Calculated properties

Bi2S3, freestanding sheet, +3% uniaxial strain along the shortest lattice vector by PBE -> strain energy per atom 5.079 meV per atom, in-plane uniaxial stress (+ tensile, − compressive) 1.945 N/m
tetragonal CoNiCu in I4mm, No. 107, +1% axial strain along [110] at fixed cross-section by PET-OMat-S (machine-learned potential) -> strain energy per atom 0.787 meV per atom, uniaxial normal stress (compression negative) 2.270 GPa
GaAl2As3 in P3m1, +0.5% biaxial strain in the (0001) plane by r2SCAN -> strain energy per atom 0.610 meV per atom, ⟨σ_∥⟩ (tension positive) 0.848 GPa
monoclinic ZrTi3N4 in C2/m, No. 12, under uniaxial strain of +0.75% in the [001] direction by GFN1-xTB (tight binding) -> strain energy per atom 0.510 meV per atom, uniaxial normal stress (compression negative) 2.229 GPa
ZrSnSSe3, freestanding sheet, +2.4% uniaxial strain along the shortest lattice vector by PBE -> strain energy per atom 3.710 meV per atom, in-plane uniaxial stress (+ tensile, − compressive) 0.969 N/m
orthorhombic HfSn2GeO8 in Pmmm, No. 47, (100)-plane biaxial strain: +1.6% by MACE-MPA-0 (machine-learned potential) -> strain energy per atom 5.501 meV per atom, ⟨σ_∥⟩ (tension positive) 4.482 GPa
monoclinic CdSiO3 in C2/m, No. 12, (100) in-plane biaxial strain of -4.5%, no out-of-plane cell relaxation by MACE-MPA-0 (machine-learned potential) -> strain energy per atom 60.12 meV per atom, ⟨σ_∥⟩ (tension positive) -18.49 GPa
antiperovskite Co3SnC in Pm-3m, No. 221, (001)-plane biaxial strain: -1.2% by PET-OMat-S (machine-learned potential) -> strain energy per atom 3.483 meV per atom, ⟨σ_∥⟩ (tension positive) -4.171 GPa